Q: What does RPBE give for CsCl-type PdBe (remark: not checked against measurements; the lattice has imaginary phonons at 295 K in one or more functionals)?
A: The ballistic conductance per unit area across the (001) plane is 0.917 ×10¹⁵ S/m², the ballistic conductance per unit area across the (110) plane is 0.918 ×10¹⁵ S/m², the ballistic conductance per unit area across the (111) plane is 0.956 ×10¹⁵ S/m² and the ⟨G/A⟩ in the ballistic limit, averaged over all plane normals is 0.933 ×10¹⁵ S/m².